First-principles data

| crystal | case | functional | remark | result |
|---|---|---|---|---|
| amorphous HfO2 with 6.7 F per nm² | bis(ethylcyclopentadienyl)ruthenium adsorbed on a full inhibitor layer of aniline (bound by aniline → aniline*; 3.3 per nm²), 1.19 nm² cell, gas at 10 Pa | transition-state theory on HSE06-D3(BJ)//r²SCAN+rVV10 | not checked against measurements; one patch of a glass that a learned potential made; the slab has a lower form; with estimated vibrations | base-10 logarithm of the equilibrium fractional coverage of the intact adsorbate at 250 °C, without reactions -6.6 |
| TiN(111) ending in a complete oxygen layer at the would-be nitrogen sites, with every third O atom bonded to H | reaction O-H* + HfCl4 → O-HfCl3* + HCl at a full inhibitor layer of 3-hexyne (bound by hexyne + H* → C6H11*; 3.1 per nm²), less one molecule per cell,, supercell area of 1.62 nm² | r²SCAN+rVV10 | - | Bader charge of the reacting H atom at the transition state 0.43 e; Bader charge of the reacting Hf atom at the transition state 2.53 e; Bader charge of the reacting Cl atom at the transition state -0.43 e |
| bare (0001) face of ruthenium | reaction RuO4 → RuO3* + O* at a full inhibitor layer of benzenethiol (bound by PhSH → C6H5S* + ½ H2; 1.9 per nm²), less one molecule per cell,, supercell area of 1.57 nm² | rev-vdW-DF2//r²SCAN+rVV10 | not checked against measurements; its electronic state is in doubt | ΔE_rxn (separated reactants → adsorbed products) -4.77 eV |
| amorphous Al₂O₃ surface with an OH density of 7.2 nm⁻² | reaction [C6H5N]H* + InMe3 → [C6H5N]InMe2* + CH4 (InMe3 = trimethylindium) at a full inhibitor layer of aniline (bound by aniline + OH* → C6H6N* + H2O; 4.5 per nm²), less one molecule per cell,, supercell area of 1.11 nm² | ωB97M-V//r²SCAN+rVV10 | not checked against measurements; one patch of a glass that a learned potential made; the slab has a lower form | ΔE‡ relative to the separated reactants 0.45 eV; activation barrier from the adsorbed state 1.70 eV; ΔE_rxn (separated reactants → adsorbed products) -1.00 eV; overall reaction energy, separated reactants to separated products -1.08 eV |
| Si₃N₄ (amorphous, 4.3 F and 4.3 NH per nm² of surface) | bis(ethylcyclopentadienyl)ruthenium adsorbed, supercell area of 1.16 nm² | rev-vdW-DF2//r²SCAN+rVV10 | not checked against measurements; crowded by its periodic images; one patch of a glass that a learned potential made; the slab has a lower form | non-dissociative adsorption energy (negative if bound) -0.76 eV |
| amorphous SiO₂ surface with an OH density of 4.1 nm⁻² | reaction [C6H5O]* + MoCl5 → Cl* + [C6H5O]MoCl4 at a full inhibitor layer of phenol (bound by phenol + OH* → C6H5O* + H2O; 4.1 per nm²), 1.45 nm² supercell, gas pressure 10 Pa | transition-state theory on r²SCAN+rVV10 | not checked against measurements; one patch of a glass that a learned potential made; the slab has a lower form; with estimated vibrations | log10 of the net turnover frequency in s⁻¹ at 250 °C, neglecting competing reactions -20.3; log10 of the net turnover frequency in s⁻¹ at 400 °C, neglecting competing reactions -15.9; log10 of the net turnover frequency in s⁻¹ at 550 °C, neglecting competing reactions -13.1 |
| Si₀.₅Ge₀.₅(100)-2×1 surface with one hydrogen atom bonded to each end of every dimer | reaction Ge-H* + Si3H8 → Ge-SiH(SiH3)2* + H2, 1.22 nm² supercell, gas pressure 10 Pa | transition-state theory on HSE06-D3(BJ)//r²SCAN+rVV10 | not checked against measurements; one random arrangement of the alloy | Arrhenius activation energy for product desorption into the gas phase at 250 °C 0.00 eV; log10 of the rate coefficient for desorption of the gaseous product in s⁻¹ at 250 °C 12.2 |
| bare (110) face of tungsten | WF6 adsorbed on a full inhibitor layer of aniline (bound by aniline → C6H6N* + ½ H2; 2.7 per nm²), less one molecule per cell,, 1.48 nm² supercell, gas pressure 10 Pa | transition-state theory on optB88-vdW//r²SCAN+rVV10 | not checked against measurements; with estimated vibrations | base-10 logarithm of the equilibrium fractional coverage of the intact adsorbate at 400 °C, without reactions 0.0 |
| bare (111) face of copper | reaction C4H10O3P* → C4H10O2P* + O* at a full inhibitor layer of butylphosphonic acid (bound by BuPO3H2 → PC4H10O3* + ½ H2; 5.4 per nm²), supercell area of 1.48 nm² | transition-state theory on rev-vdW-DF2//r²SCAN+rVV10 | r2SCAN+rVV10 missed its lab check on layers' densities and losses; other bonds change too; the products may lie far above their lowest places; with estimated vibrations | log k_b (base 10, backward reaction, s⁻¹) at 250 °C 10.9 |
| bare (110) face of molybdenum | reaction C8H17S* + H2 → OctSH + H* at a full inhibitor layer of 1-octanethiol (bound by OctSH → C8H17S* + ½ H2; 5.9 per nm²), 1.54 nm² supercell, gas pressure 10 Pa | transition-state theory on r²SCAN+rVV10 | this method missed its lab check on layers' densities and losses | Arrhenius activation energy for product desorption into the gas phase at 250 °C 2.57 eV; log₁₀ of the Arrhenius prefactor for desorption of the gaseous reaction product, in s⁻¹, at 250 °C 21.3; log10 of the rate coefficient for desorption of the gaseous product in s⁻¹ at 250 °C -3.5 |
| Cu₂O(100) (5.6 bridging OH/nm², a model of copper's native oxide) after O-H* + WCl₅ → O-WCl₄* + HCl, with its product in place | reaction WCl4* + H2 → WHCl3* + HCl, 1.43 nm² supercell, gas pressure 10 Pa | transition-state theory on rev-vdW-DF2//r²SCAN+rVV10 | not checked against measurements | log10 of the net turnover frequency in s⁻¹ at 150 °C, neglecting competing reactions -11.9; log10 of the net turnover frequency in s⁻¹ at 250 °C, neglecting competing reactions -8.9; log10 of the net turnover frequency in s⁻¹ at 350 °C, neglecting competing reactions -6.8; log10 of the net turnover frequency in s⁻¹ at 450 °C, neglecting competing reactions -5.3 |
| Si(100)-(2×1), with one H on each dimer atom, carrying the product of Si-H* + MoCp2H2 → Si-MoH2(C5H5)* + CpH | reaction MoH2(C5H5)* + H2 → MoH3* + CpH, supercell area of 1.18 nm² | HSE06-D3(BJ)//r²SCAN+rVV10 | not checked against measurements; a barrierless path may exist; a higher saddle may lie on the way; the precursor's own reaction is doubtful; the saddle covers only part of the step | activation barrier from the adsorbed state 1.46 eV; ΔE‡ relative to the separated reactants 1.40 eV |
| bare Pnma-NiSi(010) (b < a, c) | reaction [C4H9S]* + Ru(tmm)(CO)3 → [C4H9S]Ru(tmm)(CO)2* + CO (Ru(tmm)(CO)3 = tricarbonyl(trimethylenemethane)ruthenium) at a full inhibitor layer of butanethiol (bound by BuSH → C4H9S* + H*; 4.4 per nm²), less one molecule per cell,, supercell area of 1.13 nm² | r²SCAN+rVV10 | not checked against measurements; a spectator ligand has slipped on or left its metal; from a constrained structure, not a true saddle; the products lie above the transition state; the reference layer relaxed to a lower form; the slab has a lower form | ΔE‡ relative to the separated reactants 2.19 eV |